Simulation summary

compound	space group	functional	formation energy [eV per atom]
CdSr$_2$Sb$_2$	Cmc2$_1$	HSE06	-0.98
ZnHgBeSe$_3$	Imm2	PET-OMAD-S (machine-learned potential)	-0.52